DFT results

DFT (r2SCAN) gives Cs₄Ge₃S₃ in Fmm2, orthorhombic a unit cell dimension a of 8.944 Å, a length of lattice vector b of 10.39 Å, a lattice parameter c of 15.89 Å, a density of 3.804 g/cc, an avg. NN distance rNN of 2.835 Å and a min. S–1NN distance of 2.212 Å.
DFT-LDA gives InGaS3 in Cm (+0.75% biaxial strain in the (010) plane) a unit cell dimension a of 15.65 Å, a length of lattice vector b of 3.702 Å, a lattice parameter c of 7.275 Å, a density of 4.524 g/cc, an avg. NN distance rNN of 2.383 Å and a min. S–1NN distance of 2.297 Å.
HSE06@PBE predicts that a two-dimensional structure of WRe₂S₆ has a calculated direct gap Eg,dir of 1.140 eV.
Measurements on InSe (γ (3R), R3m) find a highest zone-centre phonon of 225 cm⁻¹ (single crystal, A1 nonpolar mode, Raman scattering). DFT-LDA predicts that monoclinic indium(II) selenide (remark: without LO-TO splitting) has a highest Γ-point phonon frequency of 219 1/cm.
DFT (PBEsol) gives KLuS2 in R-3m a minimum optical phonon frequency ω_min at the Γ point (imaginary modes negative) of 99.80 1/cm, an average ε∞ of 5.156, a mean long-wavelength refractive index of 2.271 and a linear birefringence (e-ray index minus o-ray index) of -0.315.
DFT (PBEsol) gives ZrPtNi₂Si₄ in Pm, monoclinic a min. Ni–1NN distance of 2.235 Å and a largest Ni–ligand distance in the first coordination shell of 2.798 Å.
DFT (PBE) predicts that Sn₂Si₃Ge₄C in P3m1, trigonal (pressurized to 2 GPa) has a volume of 21.8 Å³ per atom.
GFN1-xTB (tight binding) predicts that Ga5As4Sb in I-4m2 has a C44 of 33.49 GPa.
DFT-LDA predicts that indium(II) sulfide (InS) in R3m, rhombohedral (same cell size and shape as InSe) has a minimum optical phonon frequency ω_min at the Γ point (imaginary modes negative) of 44.61 1/cm.
DFT (r2SCAN) gives TaNb₂N₃ in Amm2, orthorhombic a volume of 10.8 Å³ per atom.
r²SCAN+D3(BJ) gives MgZn7O8 in Pm (+1.6% uniaxial strain along [010], other dimensions held) a calculated direct gap Eg,dir of 1.383 eV.
DFT (PBEsol) gives BaSr2Ru3O9 in P4/mmm a magnetic moment per atom of 0.28 μB per atom.